## decomposition of chemisorbed or physisorbed HfH(NH2)F to surface-bound HfH(NH2) and F on Hf/N-terminated HfN(100)
optB88-vdW//rev-vdW-DF2 results
remark: this method puts whole depositions too far uphill
ΔrE for separately adsorbed species: 0.28 eV

## bond scission in CCO* to give CO* and a carbon adatom on Mo(321) with a pre-existing oxygen adlayer of 18.9 atoms per nm², cell cross-section 1.11 nm^2
optB88-vdW//rev-vdW-DF2 results
remark: not checked against measurements; the surface itself rearranges; the layer rearranges into a lower form than its reference; an adsorbed state may be short-lived; the layer rearranges into a higher form than its reference, and a lower one may exist; the layer has a lower arrangement that the search missed; may include a further rebuilding of the surface
ΔrE for separately adsorbed species: -2.32 eV